Simulation summary

An O atom (bonded to 2 Ga and 1 Zn; 2.56 Å from the defect) at interstitial H (charge -1; as H on metal; nearest metals Ga at 1.7 Å, Zn at 1.7 Å, Ga at 3.0 Å, In at 3.3 Å and Ga at 3.4 Å) in InGaZnO4 in the amorphous state was studied in HSE06 on r2SCAN geometries (remark: such values missed their lab check; a learned potential made the glass; the structure isn't a minimum in HSE06; usually not the lowest form at this charge), where its NQCC C_Q for ¹⁷O equals 5.41 MHz.
An O atom (bonded to 2 In and 2 Zn; 3.74 Å from the defect) at interstitial H (charge +1; as a hydroxyl; nearest metals Ga at 2.5 Å, Zn at 2.5 Å, Zn at 2.6 Å, Zn at 2.7 Å and In at 2.8 Å) in amorphous In-Ga-Zn oxide (In:Ga:Zn = 1:1:4) was studied in LAK on r2SCAN geometries (remark: such values missed their lab check; a learned potential made the glass), where its NQCC C_Q for ¹⁷O equals 2.54 MHz.
An O atom (bonded to 2 Ga and 1 Zn at 1.82 to 2.00 Å) (the lower in coupling of 2 such) in amorphous In-Ga-Zn oxide (In:Ga:Zn = 1:3:2) (defect-free, quenched sample 1) was studied in HSE06 on r2SCAN geometries (remark: such values missed their lab check; a learned potential made the glass), where its NQCC C_Q for ¹⁷O equals 4.54 MHz.
Within HSE06 on r2SCAN geometries, an O atom (bonded to 3 Ga; 2.83 Å from the defect) at an O vacancy holding one H (charge +1; as H on metal; the missing O was bonded to 3 Ga; nearest metals Ga at 1.8 Å, Ga at 2.0 Å, Ga at 2.1 Å, Ga at 2.8 Å and Ga at 3.4 Å) in amorphous 1:4:1 indium-gallium-zinc oxide (remark: such values missed their lab check; a learned potential made the glass) is found to have a NQCC C_Q for ¹⁷O of 4.96 MHz.
An O atom (bonded to 3 Ga; 2.86 Å from the defect) at an O vacancy (charge +2; the missing O was bonded to 1 In and 2 Ga; nearest metals In at 2.2 Å, Ga at 3.0 Å, Ga at 3.0 Å, Zn at 3.1 Å and Ga at 3.4 Å) in amorphous 1:1:2 indium-gallium-zinc oxide was studied in LAK on r2SCAN geometries (remark: such values missed their lab check; a learned potential made the glass), where its NQCC C_Q for ¹⁷O equals 5.05 MHz.
An O atom (bonded to 3 In; 3.65 Å from the defect) at interstitial H (charge +1; as a hydroxyl; nearest metals Ga at 2.4 Å, Ga at 2.5 Å, In at 2.5 Å, In at 2.6 Å and Ga at 3.1 Å) in amorphous In-Ga-O with In:Ga = 1:1 was studied in DFT-r2SCAN (remark: such values missed their lab check; a learned potential made the glass), where its NQCC C_Q for ¹⁷O equals 4.72 MHz and its EFG asymmetry parameter η equals 0.47.
An O atom (bonded to 3 In; 3.02 Å from the defect) at an O vacancy (charge +2; the missing O was bonded to 2 In and 2 Zn; nearest metals Zn at 2.3 Å, In at 2.6 Å, Zn at 2.8 Å, In at 2.8 Å and Ga at 3.1 Å) in amorphous 5:1:3 indium-gallium-zinc oxide was studied in DFT-r2SCAN (remark: such values missed their lab check; a learned potential made the glass; includes a lasting rearrangement of the glass), where its NQCC C_Q for ¹⁷O equals 4.30 MHz and its EFG asymmetry parameter η equals 0.46.
Within DFT-r2SCAN, an O atom (bonded to 3 In and 1 Ga at 1.85 to 2.34 Å) in amorphous In-Ga-O with In:Ga = 3:1 (defect-free, melt-quenched sample 3) (remark: such values missed their lab check; a learned potential made the glass) is found to have a NQCC C_Q for ¹⁷O of 2.68 MHz and an EFG asymmetry parameter η of 0.65.
Within LAK on r2SCAN geometries, an O atom (bonded to 3 In and 1 Zn; 3.63 Å from the defect) at an O vacancy holding one H (charge -1; as H on metal; the missing O was bonded to 2 In and 2 Ga; nearest metals In at 1.5 Å, Zn at 1.7 Å, In at 2.3 Å, Ga at 2.8 Å and Ga at 3.7 Å) in amorphous In-Ga-Zn oxide (In:Ga:Zn = 4:2:3) (remark: such values missed their lab check; a learned potential made the glass; metals trap two of the electrons, and in HSE06 such forms are almost never as stable as charge +1) is found to have a NQCC C_Q for ¹⁷O of 2.21 MHz.
Within HSE06 on r2SCAN geometries, an O atom (bonded to 1 In, 1 Ga and 1 Zn; 3.70 Å from the defect) at an O vacancy holding one H (charge +1; as H on metal; the missing O was bonded to 3 In; nearest metals In at 2.1 Å, In at 2.2 Å, In at 2.6 Å, Zn at 3.3 Å and Zn at 3.5 Å) in amorphous 3:1:2 indium-gallium-zinc oxide (remark: such values missed their lab check; a learned potential made the glass) is found to have a NQCC C_Q for ¹⁷O of 3.95 MHz.
Within r2SCAN with semicore states, an O atom (bonded to 3 In and 1 Ga at 1.98 to 2.29 Å) in amorphous 4:1:1 indium-gallium-zinc oxide (defect-free, melt-quenched sample 4) (remark: such values missed their lab check; a learned potential made the glass) is found to have a NQCC C_Q for ¹⁷O of -1.69 MHz.
Within DFT-r2SCAN, an O atom (bonded to 3 In and 1 Ga at 1.94 to 2.27 Å) in amorphous In-Ga-Zn oxide (In:Ga:Zn = 2:1:1) (defect-free, quenched sample 6) (remark: such values missed their lab check; a learned potential made the glass) is found to have a NQCC C_Q for ¹⁷O of -2.36 MHz and an EFG asymmetry parameter η of 0.64.
An O atom (bonded to 2 In and 2 Zn; 2.89 Å from the defect) at an O vacancy holding one H (charge -1; as H on metal; the missing O was bonded to 2 In and 2 Zn; nearest metals Zn at 1.8 Å, In at 2.0 Å, In at 2.3 Å, Zn at 2.4 Å and Zn at 3.3 Å) in amorphous In-Zn-O with In:Zn = 1:3 was studied in HSE06 on r2SCAN geometries (remark: such values missed their lab check; a learned potential made the glass; it may ionize in a larger cell; metals trap two of the electrons, and in HSE06 such forms are almost never as stable as charge +1), where its NQCC C_Q for ¹⁷O equals 2.28 MHz.
An O atom (bonded to 2 Ga and 2 Zn; 3.70 Å from the defect) at interstitial H (charge -1; as a hydroxyl; nearest metals Zn at 2.4 Å, Ga at 2.4 Å, Zn at 2.6 Å, Ga at 2.9 Å and Zn at 3.2 Å) in amorphous 1:3:6 indium-gallium-zinc oxide was studied in DFT-r2SCAN (remark: such values missed their lab check; a learned potential made the glass; it may ionize in a larger cell; metals trap two of the electrons, and in HSE06 such forms are almost never as stable as charge +1; the sign means little, as η is near 1), where its NQCC C_Q for ¹⁷O equals -2.50 MHz and its EFG asymmetry parameter η equals 0.92.
Within LAK on r2SCAN geometries, an O atom (bonded to 1 In, 1 Ga and 2 Zn; 3.06 Å from the defect) at an O vacancy (charge 0; the missing O was bonded to 3 In and 1 Zn; nearest metals In at 1.5 Å, Zn at 1.8 Å, In at 2.3 Å, In at 2.9 Å and Zn at 3.3 Å) in amorphous 5:1:6 indium-gallium-zinc oxide (remark: such values missed their lab check; a learned potential made the glass) is found to have a NQCC C_Q for ¹⁷O of 4.00 MHz.
An O atom (bonded to 2 In, 1 Ga and 1 Zn; 2.53 Å from the defect) at an O vacancy (charge 0; the missing O was bonded to 2 In, 1 Ga and 1 Zn; nearest metals Zn at 1.5 Å, In at 1.9 Å, Ga at 2.5 Å, In at 2.6 Å and Zn at 3.1 Å) in amorphous 2:1:2 indium-gallium-zinc oxide was studied in DFT-r2SCAN (remark: such values missed their lab check; a learned potential made the glass; the sign means little, as η is near 1), where its NQCC C_Q for ¹⁷O equals 3.37 MHz and its EFG asymmetry parameter η equals 0.93.